Computed values

| formula | case | method | remark | stable charge q for E_V ≤ E_F ≤ E_C of Si [e] |
|---|---|---|---|---|
| regular Si-Si bond near the SiO2/Si(001) interface (model 3) | 1.6 Å into the Si from interface 1, at a site bonded to 1 O + 3 Si | TASK | one site in one model; shallow levels aren't counted | 0.00 |